ZnAlON (Pmc2₁) | r2SCANh | magnetic moment: 0.00 μB per atom
InAl2As3 (Cc) | r2SCANh | magnetic moment: 0.00 μB per atom
Li₂GeF₆ (P321) | r2SCAN+rVV10 | magnetic moment: 0.00 μB per atom
YRh₆P₄ (P6̄) | r2SCAN meta-GGA | magnetic moment: 0.00 μB per atom
MgHf₄N₅ (I4/m) | DFT (PBEsol) | magnetic moment: 0.00 μB per atom
CuFeO₃ (P2/m) | r2SCAN+U | magnetic moment: 0.00 μB per atom
ScHf₅Si₄ (P4/m) | r2SCAN meta-GGA | magnetic moment: 0.08 μB per atom
CaPd₂Ga (P6₃/mmc) | revTPSS | magnetic moment: 0.00 μB per atom
DyPdZn (P6̄2m) | r2SCAN meta-GGA (remark: 4f moments left out) | magnetic moment: 0.00 μB per atom
Ca6Pt5 (Immm) | r2SCAN meta-GGA | magnetic moment: 0.00 μB per atom
Co₅Al₆ (Immm) | r2SCAN meta-GGA (remark: the magnetic order is undecided) | magnetic moment: 0.00 μB per atom
CuHg2BS4 (I-42m) | r2SCANh | magnetic moment: 0.00 μB per atom
Bi6NbO12 (R-3) | r2SCAN meta-GGA | magnetic moment: 0.00 μB per atom
Cs₂NaVO₄ (P2₁/m) | r2SCAN+rVV10 | magnetic moment: 0.00 μB per atom
PtSbP (Pbca) | HSE06+D3 | magnetic moment: 0.00 μB per atom
RbBS₂ (R3̄c) | r2SCAN+rVV10 | magnetic moment: 0.00 μB per atom
ZrNbNi₆ (P6̄m2) | r2SCAN meta-GGA | magnetic moment: 0.00 μB per atom
NdTh (R3̄m) | r2SCAN+rVV10 (remark: 4f moments left out) | magnetic moment: 0.00 μB per atom
ordered ZnSe₀.₂₅S₀.₇₅ (R3m) | r2SCAN meta-GGA | magnetic moment: 0.00 μB per atom
Al₂WO₆ (P4₂/mnm) | HSE06 hybrid DFT | magnetic moment: 0.00 μB per atom
Mg₄GeN₄ (P1̄) | r2SCAN meta-GGA | magnetic moment: 0.00 μB per atom
Ni₅Zn₂Sb (Cmmm) | r2SCAN meta-GGA | magnetic moment: 0.00 μB per atom
CaCd2Se3 (Cc) | r2SCAN meta-GGA | magnetic moment: 0.00 μB per atom
Cu₂HgO₄ (C2/m) | r2SCAN meta-GGA | magnetic moment: 0.00 μB per atom
ordered ReSe₁.₅S₀.₅ (P1̄) | r2SCAN+rVV10 | magnetic moment: 0.00 μB per atom
antiperovskite La₃PbC | r2SCAN meta-GGA | magnetic moment: 0.00 μB per atom
Fe3Ge (Pm-3m) | r2SCAN meta-GGA | magnetic moment: 1.95 μB per atom; vs observed: saturation moment per atom = 1.65 μB (cubic)
MoAl12 (Im-3) | r2SCAN meta-GGA | magnetic moment: 0.00 μB per atom
CuIn₃Se₅ (P1) | HSE06+D3 | magnetic moment: 0.00 μB per atom
1T-GeI₂ | r2SCAN+rVV10 | magnetic moment: 0.00 μB per atom
Ca₁₀(PO₄)₆Se (P3̄) | r2SCAN meta-GGA | magnetic moment: 0.00 μB per atom
Cu2CoO3 (Pmmn) | r2SCAN meta-GGA | magnetic moment: 0.00 μB per atom